Simulation summary

When Na4CdO3 (P-1) is calculated with r2SCAN+rVV10, the volumetric mass density is 3.56 g/cm³, the energy relative to the most stable decomposition products is 30 meV atom⁻¹ and the cohesion energy is 3.16 eV/atom.
We ran r2SCAN+DMFT at 600 K with a fixed double counting on Ta14NbRh (Cmmm) and found that its DMFT magnetic-ion character of the band-edge states (lesser of the two edge values, 0 if there is no gap or a broad band defines it) is 0.00 %.